First-principles data

bare alpha-Al2O3 (0001), surface Al atom (bonded to 3 O, and to C of the adsorbate; 0.6 Å above the adsorbate-free surface's top heavy atom) beside reacted ZnMe2 (split into CH3Zn (on O) and CH3 (on Al)), coverage 0.73 × 10¹⁴ cm⁻²
functional: r2SCAN on r2SCAN+rVV10 geometries
remark: other products may be lower
ground-state Bader charge of Al: 2.43 e
Bader charge on core-ionised Al, counting the hole's positive charge: 2.79 e